First-principles data

Compound	System	Functional	Remark	Si-F distance in the transition state (breaking bond) [Å]	Magnitude of the transition state's imaginary frequency (rigid slab) [cm-1]	Net Bader charge on the adsorbate in the transition state [e]	Zero-point correction to the forward barrier [eV]
dissociation of adsorbed SiF2 into SiF* and F* on Si-terminated C54 TiSi2(111)	-	rev-vdW-DF2	the surface itself rearranges	2.24	167	-0.79	-0.03
the reaction SiFN(CH3)2* → SiN(CH3)2* + F* on Si-terminated MnP-type RhSi(011) (axes b < a < c)	-	rev-vdW-DF2	-	2.06	103	0.12	-0.05
SiF4* → SiF3* + F* on Si-terminated tetragonal MoSi2(112) with 7.3 preadsorbed Si atoms/nm²	slab area 1.24 × 10⁻¹⁴ cm² per cell	rev-vdW-DF2	the search may have missed a lower arrangement of the layer	1.87	61	-0.58	-0.04